{"compound": "aqueous Ge-H scission on germanium (GeH(GeH3)2-H cluster) with F⁻ as the etching species", "system": "no further explicit waters, etchant at 1 mol/L, direct path with no adduct", "method": "ωB97M-V/SMD//B3LYP-D4", "remark": "this method missed its lab check; with so few waters the separated reactants lie too high, so the etchant seems too reactive", "reactant-complex free energy at 25 °C, referenced to the free reactants [kJ mol⁻¹]": 15.8, "Gibbs energy ΔG of the post-reactive complex relative to the reactants at infinite separation (25 °C) [kJ mol⁻¹]": 113.2}
{"compound": "oxidative attack of H2O2 on the In–Sb bond of the InCl2(H2O)–SbH2 cluster model of InSb in water", "system": "reactants plus 3 explicit H2O, etchant conc. 1 M, multistep oxidative route", "method": "LC-ωPBE-D3(BJ)/SMD//B3LYP-D4", "remark": "this method missed its lab check; includes the metal's uptake of water; the metal may hold too few waters", "reactant-complex free energy at 25 °C, referenced to the free reactants [kJ mol⁻¹]": 11.8, "Gibbs energy of the first transition state relative to the separated reactants (Sb-O forms, O-O breaks and 3 H transfers, 25 °C) [kJ/mol]": 137.4, "Gibbs energy of the first intermediate relative to the separated reactants (with the bond whole and no new group other than water on the metal after the oxidant has split, 25 °C) [kJ/mol]": -228.2, "Gibbs free energy of TS2 (2 H transfers) relative to the separated reactants at 25 °C [kJ mol⁻¹]": -228.7, "Gibbs energy of the second intermediate relative to the separated reactants (with the bond whole and no new group other than water on the metal after the oxidant has split, 25 °C) [kJ/mol]": -260.9, "Gibbs energy ΔG of the post-reactive complex relative to the reactants at infinite separation (25 °C) [kJ mol⁻¹]": -291.1}